DFT results

1. magnesium chromate [R-3c, No. 167]: r²SCAN0 calculated band gap 5.0 eV
2. Sr<sub>2</sub>CuH<sub>5</sub> [Ama2, No. 40]: r²SCAN+rVV10 calculated band gap 2.0 eV